HgTcF$_{6}$ (space group C2/m, #12)
functional: LDA
remark: doubtful: the cells may be in different spin or electronic states, so their differences needn't come from the stated change
theoretical band gap: 0.00 eV

Ni$_{3}$Si (trinickel silicide) (space group I4/mmm, #139), (100) surface, film thickness 3.5 Å
functional: HSE06
theoretical band gap: 0.00 eV
experimental value: bulk Ni3Si (Pm-3m): band gap = 0 eV (metallic, no gap)